Calculated properties

ωB97M-V//ωB97X-D3(BJ) predicts that the reactant adduct of the vapor-phase abstraction step Ta(CH3)3Cl2 + CF3 → Ta(CH2)(CH3)2Cl2 + CHF3 (doublet state) (remark: not checked against measurements) has a ΔH(298 K) relative to separated reactants of -7.3 kJ mol⁻¹.
optB86b-vdW on r²SCAN geometries gives La migration by the vacancy mechanism in ScAl [Pm-3m] (on Sc's site, paired with a vacancy of Sc) (remark: the same calculation in r2SCAN missed its lab check; the whole cell distorts, so it may depend on the cell's size; may not be converged with the cell's size; an upper bound) an Ea for diffusion at constant cv of 1.54 eV.
rev-vdW-DF2 gives an ordered monolayer of the thiol C11H25NS (R-SH → RS* + ½ H2, R = 11-aminoundecyl) on bare Cu(100) (4.51 molecules per nm², 2 per cell) (remark: not checked against measurements) a bare-surface work function Φ0 of 4.81 eV.
G0W0@ωB97X-D3(BJ)//ωB97X-D3(BJ) gives gaseous RhCl(NH2) (name: amidochlororhodium) (remark: not checked against measurements; a ground state's spin is unsure) a binding energy of the occupied level numbered 1 from the HOMO, degenerate sets counted once of 9.0 eV, a binding energy of the occupied level numbered 2 from the HOMO, degenerate sets counted once of 9.1 eV, a binding energy of the occupied level numbered 3 from the HOMO, degenerate sets counted once of 9.4 eV, a binding energy of the occupied level numbered 4 from the HOMO, degenerate sets counted once of 9.6 eV, a binding energy of the occupied level numbered 5 from the HOMO, degenerate sets counted once of 9.8 eV and a binding energy of the occupied level numbered 6 from the HOMO, degenerate sets counted once of 10.2 eV.
HSE06 (partly with r²SCAN force constants) + T-matrix and Boltzmann transport gives Sr substituting for Si in β-Si3N4 (q = -2, Sr relaxed off-site to a vacancy–interstitial-like geometry, no electron–phonon scattering, defect density 1e20 cm⁻³) (remark: the same calculation in r2SCAN missed its lab check on dopants that give free carriers; the defect's scattering is probably a little low; this method makes the pure crystal's conductivity far too high) an average rate of phonon scattering by defects at 2 THz of 3.7 ns⁻¹, an average rate of phonon scattering by defects at 3 THz of 86 ns⁻¹, an average rate of phonon scattering by defects at 4 THz of 140 ns⁻¹, an average rate of phonon scattering by defects at 6 THz of 170 ns⁻¹, an average rate of phonon scattering by defects at 8 THz of 240 ns⁻¹ and an average rate of phonon scattering by defects at 12 THz of 200 ns⁻¹.
GGA-PBEsol predicts that sulfur replacing aluminum at the 60-degree (1/2)⟨110⟩ dislocation in Al [No. 225] (b = 1/2⟨110⟩, line direction ⟨110⟩, slip plane (111), defect spacing of 8.5 Å along the line) has a distance between S and its closest neighboring atom at the core of 2.39 angstrom, a Löwdin charge on S at the dislocation core of -0.13 e, a distance of the lowest-energy site from the dislocation core centre of 2.6 angstrom and an excess Voronoi volume of the lowest-energy site, evaluated in the undecorated dislocation core of 6.3 %.
r²SCAN+rVV10//rev-vdW-DF2 predicts that the formation of HCO* and OH* from HCOOH* on ruthenium (10-15) precovered with CO at an areal density of 8.9 × 10¹⁴ cm⁻² (lateral cell area: 1.35 nm²) (remark: the same calculation in rev-vdW-DF2 missed its lab check on clean surfaces' barriers; the barrier may be too high, as the path starts above the reactants' lowest state; the layer rearranges into a higher form than its reference, and a lower one may exist; the search may have missed a lower arrangement of the layer) has a transition-state destabilisation relative to the clean surface, both energies referenced to the gas (positive = less stable) of 0.91 eV.
optB88-vdW//rev-vdW-DF2 predicts that the reaction Rh(acac)(cod)* → Rh(CH3C(O)CHC(CH2)O)(cod)* + H* on Rh(211) precovered with 7.9 O per nm² (1.78 nm² cell, acac: acetylacetonate, cod: 1,5-cyclooctadiene) (remark: the same calculation in rev-vdW-DF2 missed its lab check on clean surfaces' barriers) has an Ea,app (from the gas-phase reactant) of -0.54 eV.
RPBE//r²SCAN+rVV10 predicts that the reaction O-H* + ScCp3 → O-Sc(C5H5)2* + CpH (first ligand exchange) on α-cristobalite SiO2(101) with 4.9 single silanols per nm² (1.63 nm² cell) (remark: r2SCAN+rVV10 missed its lab check on barriers) has an Ea as the largest rise from a minimum to a saddle point of 0.39 eV, an energy of the activated complex with the isolated reactants taken as zero of 0.78 eV, an activation barrier for the reverse reaction, starting from the adsorbed products of 0.97 eV and an overall activation energy (maximum energy increase from any state to any later state, including desorption) of 0.78 eV.
harmonic transition-state theory on RPBE//rev-vdW-DF2 predicts that the reaction SiH2I2* → SiH2I* + I* on Si-terminated CoSi2(111) precovered with 0.7 iPr-dad per nm² (1.49 nm² cell, iPr-dad: 1,4-diisopropyl-1,4-diazabutadiene) (remark: DFT didn't follow the whole path) has a log₁₀(k_−1/s⁻¹), reverse step, per site with θ = 1 for each reacting adsorbate, T = 300 °C of -4.3 and a log10(reaction probability per collision from the gas) at 300 °C, site blocking by the layer ignored of -13.9.
r²SCAN-D4//ωB97X-D3(BJ) gives the reactant adduct of the vapor-phase abstraction step MoO2Br2 + GeH3 → MoO2Br + GeH3Br (doublet state) (remark: not checked against measurements) a ΔH(298 K) relative to separated reactants of -9.6 kJ mol⁻¹.
transition-state theory on PBEsol with r²SCAN+rVV10's prefactor predicts that a lone Na ad-atom directly on MgO(100), with no layer in between (remark: the same calculation in r2SCAN+rVV10 missed its lab check on barriers; only a scale, as the barrier is under 3 kT) has a single-path hopping rate in the most favorable direction at 400 °C of 4.8e+11 s⁻¹.
r²SCAN molecular dynamics gives the recoil ejection of HfF5 from the surface of bare a-HfO2 modified by 2:1 F-for-O replacement (7.5/nm²) (whole HfF5 group kicked away from the surface along its normal, ligands shared with neighbours included, 2 Hf-F and 4 F-Hf surface bonds, Hf 1.82 Å below the topmost atom, 1.19 nm² slab cell at 0 K, single trajectory, 16.5 eV recoil) (remark: may be off, as the trajectory didn't conserve energy well; a learned potential made the glass) a sum of the sphere-projected local magnetic moments on the HfF5 at 15.78 fs of 0.00 μB, a sum of the sphere-projected local magnetic moments on the HfF5 at 31.91 fs of 0.00 μB, a sum of the sphere-projected local magnetic moments on the HfF5 at 50.57 fs of 0.00 μB, a sum of the sphere-projected local magnetic moments on the HfF5 at 73.06 fs of 0.00 μB, a sum of the sphere-projected local magnetic moments on the HfF5 at 95.57 fs of 0.00 μB and a sum of the sphere-projected local magnetic moments on the HfF5 at 118.37 fs of 0.00 μB.
r²SCAN predicts that an In atom (bonded to 6 O; 3.68 Å from the defect) at an O vacancy (charge 0; the missing O was bonded to 3 In; nearest metals In at 1.6 Å, In at 2.0 Å, In at 2.4 Å, Zn at 3.1 Å and In at 3.5 Å) in amorphous In-Zn oxide (In:Zn = 2:1) (remark: not checked against measurements; a learned potential made the glass; with the core hole its sign may differ) has an initial-state contribution to the In 1s binding energy shift from the average over In atoms in the defect-free film of 0.02 eV and an initial-state ΔBE(In 1s) vs. the same atom without the defect of -0.09 eV.
HISS predicts that a V_N–H complex near the Si3N4/polar Al0.25Ga0.75N interface (1.2 Å into amorphous Si3N4 from interface 1 (metal-polar Al0.25Ga0.75N(0001)/Si3N4)) (remark: one site in one model; not checked against measurements) has a H binding energy at fixed charge state q = +1 (free-atom reference, positive = bound) of 2.21 eV, a H binding energy at fixed charge state q = 0 (free-atom reference, positive = bound) of 3.07 eV and a hydrogen binding energy referenced to the isolated atom in the n-type limit (Fermi energy at the CBM of Al0.25Ga0.75N, positive if favorable) of 2.10 eV.
GGA-PBEsol predicts that t-phase Hf0.5Zr0.5O2 (space group P42/nmc) with 9.38 cation% Sc and 9.38 cation% P (stress-free, Hf13Zr13Sc3P3O64 SQS supercell, one configuration) (remark: not checked against measurements; the tetragonal cell is distorted, and is tetragonal only on average) has a calculated E_gap (counting any defect levels) of 3.98 eV.
ωB97M-V/SMD//B3LYP-D4 predicts that Ti-O bond breaking by OH⁻(aq) in TiO2 modeled as a Ti(OH)2F-OTi(OH)3 cluster (3 more waters included explicitly, 1 mol dm⁻³ etchant, proceeds by hydrolysis) (remark: this method missed its lab check; the metal has fewer neighbors than in many solids, so may react far more easily than its film; the metal may hold too few waters; ωB97M-V's barriers on metals are below measured ones; forms with a further bridge, which can be much lower, were left out) has a gas-phase electronic contribution to ΔG‡ at 25 °C of -38.9 kJ mol⁻¹, a continuum solvation component of the Gibbs free energy barrier at 25 °C of 77.2 kJ mol⁻¹, a zero-point energy contribution to the Gibbs free energy of activation at 25 °C of -4.0 kJ mol⁻¹, a thermal contribution to the activation enthalpy (excluding zero-point energy) at 25 °C of -3.0 kJ mol⁻¹ and an entropic component of the activation free energy (−TΔS, 25 °C) of 4.6 kJ mol⁻¹.
LAK on r²SCAN geometries gives an O atom (bonded to 1 Ga and 2 Zn; 3.18 Å from the defect) at an O vacancy with one H 2.1 Å away (charge +1; as H on metal; the missing O was bonded to 3 Ga; the metals nearest to the vacant site are Ga at 1.9 Å, Ga at 2.2 Å, Ga at 2.4 Å, Zn at 2.6 Å and Zn at 2.7 Å) in a-GaZnO (Ga:Zn = 1:2) (remark: such values missed their lab check; a learned potential made the glass) a C_Q(¹⁷O) of 4.32 MHz.
r²SCAN+rVV10//rev-vdW-DF2 gives atomic H on RuAl(100), Al termination, precovered by 13.0 H per nm² (lateral cell area: 1.07 nm²) (remark: the same calculation in rev-vdW-DF2 missed its lab check on clean surfaces) a formation energy with H2(g) as the reference state of -0.25 eV and an adsorption energy penalty vs. the clean surface (positive = weaker binding) of -0.15 eV.
r²SCAN+rVV10 predicts that polar orthorhombic (Pca21) HfO2 with Nd on 6.25% of the cation sites and compensating vacancies on 1.56% of the O sites ((111) film at -2% biaxial strain, one quasi-random Hf30Nd2O63 cell, uniform polarization reversal with oxygen crossing the cation planes, through Pbcm) (remark: this method missed its lab check; real films switch at far lower fields) has an intrinsic switching field from the maximum slope of the energy path, forward of 15.4 MV/cm and an intrinsic coercive field for backward switching, from the steepest slope of the energy path of 16.4 MV/cm.
ωB97M-V/SMD//B3LYP-D4 gives the aqueous cleavage of the Sc-O bond of Sc(OH)2(H2O)-OSi(OH)3 (a cluster model of a silicate of Sc) by HF (3 further explicit waters, etchant at 1 mol/L, a path on which the metal first binds the new group) (remark: this method missed its lab check; the change with temperature is unreliable; the metal has fewer neighbors than in many solids, so may react far more easily than its film; the metal may hold too few waters; ωB97M-V's barriers on metals are below measured ones; forms with a further bridge, which can be much lower, were left out) a ΔG‡ at 80 °C (maximum rise in G from the reactants or any prior minimum) of 55.7 kJ mol⁻¹ and a log10 of the pseudo-first-order Eyring rate constant per bond in s⁻¹ at 80 °C and 1 mol/L etchant of 4.6.
GGA-PBEsol predicts that the Zn_5 cluster on a 1T-SnS2 monolayer (not reacted with the substrate) (remark: the same calculation in r2SCAN+rVV10 missed its lab check; rests on an intact structure that is metastable against reacting with the surface; the flat form isn't level) has an energy of the non-flat (heaped or upright) geometry referenced to the flat-lying geometry of -0.05 eV.
r²SCAN+rVV10 predicts that the As_2O≡Ga• defect near the interface of Al2O3 on cation-ended In0.5Ga0.5As(001) (0.5 Å into the In0.5Ga0.5As from interface 2, the lower cation-terminated (001) face of In0.5Ga0.5As against Al2O3, total charge 0, reaction: Ga-F + H2O → Ga-OH + HF) (remark: one path at one site in one model; an end point may not be fully relaxed; more than one step, with one saddle converged; the path dips below its end; not checked against measurements) has an Ea,rev of 0.61 eV.
r²SCAN+rVV10 gives a P atom (bonded to 3 H, and to Ga of the surface) of intact adsorbed PH3 on bare, unpassivated (110) GaAs (coverage 0.74 × 10¹⁴ cm⁻²) a phosphorus–hydrogen bond length of 1.41 angstrom, a P–Ga bond length to the surface of 2.48 angstrom and a z − z(top heavy atom of the adsorbate-free surface) of 1.6 angstrom.
optB88-vdW//rev-vdW-DF2 predicts that the reaction Ir(C2H4)2(Cp)* → Ir(C2H4)(Cp)* + C2H4* on Ir(111) precovered with 3.7 NH per nm² (lateral cell area: 1.61 nm²) (remark: the same calculation in rev-vdW-DF2 missed its lab check on clean surfaces' barriers; the layer has a lower arrangement that the search missed; the search may have missed a lower arrangement of the layer; a lower path, on which other bonds change too, may exist; DFT didn't follow the whole path; it binds differently on the clean surface; the clean surface's value is doubtful) has a transition-state destabilisation relative to the clean surface, both energies referenced to the gas (positive = less stable) of 0.71 eV.
HSE predicts that Si on C's site near the interface of SiO2 on 4H-SiC(1-100) (5.6 Å into the 4H-SiC from interface 1, at a site bonded to 4 Si) (remark: one site in one model; one charge is only metastable; this method missed its lab check) has a thermodynamic transition level ε(+2/+1) relative to the 4H-SiC valence band maximum of -0.07 eV, an ε(+2/+1) relative to the conduction band minimum of 4H-SiC, measured downward of 3.21 eV, a +2/+1 trap level above the valence band edge of amorphous SiO2 of 2.09 eV and a thermodynamic transition level (+2/+1), energy below the conduction band minimum of amorphous SiO2 of 5.39 eV.
r²SCAN+rVV10 on rescaled r²SCAN geometries predicts that H at a vacancy trap on the Si sublattice of WSi2 [No. 139] (remark: not checked against measurements) has a log10 of the vacancy-to-host-atom ratio at which half of the hydrogen is trapped at 100 °C of -24.9, a log10 of the vacancy-to-host-atom ratio at which half of the hydrogen is trapped at 400 °C of -14.1 and a log10 of the vacancy-to-host-atom ratio at which half of the hydrogen is trapped at 800 °C of -9.1.
r²SCAN ΔSCF on r²SCAN+rVV10 geometries gives an N atom (bonded to 2 H and C) of intact adsorbed aniline on pristine Pt(111) (coverage 0.94 × 10¹⁴ cm⁻²) (remark: its lab check passed, but had no case like this) a N 1s binding energy (referenced to the Fermi level, calibrated to one measured line) of 399.33 eV.
HSE06 ΔSCF on r²SCAN+rVV10 geometries predicts that a Cl atom (in Cl2Zr; bonded to Zr; one of 2 alike) of the adsorbed product of the step O-H* + O-ZrCl3* → (O)2ZrCl2* + HCl (earlier: ZrCl4 binds at O-H and loses Cl as HCl) on hydroxylated α-Al2O3(0001), with 15.3 bridging OH per nm² (coverage 0.73 per nm²) (remark: not checked against measurements; the product may have lower forms) has a Cl 2p3/2 BE shift (reference: Cl attached to Zr in ZrCl4 vapor) of -3.43 eV.
HSE06 on r²SCAN geometries gives an In atom (bonded to 6 O; 3.48 Å from the defect) at an O vacancy (charge +2; the missing O was bonded to 2 In and 2 Zn; nearest metals Zn at 2.4 Å, In at 2.6 Å, Zn at 2.6 Å, In at 2.7 Å and In at 3.3 Å) in amorphous indium gallium zinc oxide with an atomic ratio of In:Ga:Zn = 5:1:3 (remark: such values missed their lab check, which had only other elements; a learned potential made the glass; includes a lasting rearrangement of the glass) a ¹¹⁵In quadrupolar coupling constant C_Q of -193 MHz.
rev-vdW-DF2//r²SCAN+rVV10 gives GeH4 adsorbed on bare In0.5Ga0.5As(110) (coverage 0.69 per nm², intact) (remark: the same calculation in r2SCAN+rVV10 missed its lab check; the alloy is an ordered stand-in) an adsorption energy, negative when adsorption is favourable of -0.28 eV.
rev-vdW-DF2 on r²SCAN+rVV10 geometries predicts that one N2 molecule in glassy Zr2Al2O7 (at one cell's bottleneck, in a ring of 3 Al, 2 Zr and 5 O atoms, centred 1.45 Å from the nearest atom of the undisturbed glass, closest contact N to O 2.20 Å) (remark: not checked against measurements; a learned potential made the glass; bonds of the glass change; for the intact gas, which may also react with the glass; a lower path may be missing) has a permeation barrier (highest point on the lowest-barrier path through the glass, relative to the free gas) of 4.89 eV and a migration energy Em (deepest site to the peak of the lowest-barrier path across the glass) of 3.82 eV.